First-principles data

Calculations on the BH<sub>2</sub>OC(CH<sub>3</sub>)(CHC(CH<sub>3</sub>)(O)) adsorbate on Ru(10-11) with rev-vdW-DF2 (remark: some starts fell apart, so it may be short-lived) yield a maximum O–C bond distance in the adsorbate of 1.46 Å and a longest intra-adsorbate C-C bond length of 1.52 Å.
With HISS, we obtain for Co on Hf's site in monoclinic HfO2 [P21/c] (net spin 5 μB at charge 0 and 4 μB at charge -1) (remark: the same atoms are lower as another defect; this method missed its lab check) a transition level ε(0/−1) measured from the VBM of 1.39 eV and a transition level ε(0/−1) measured down from the CBM of 5.18 eV.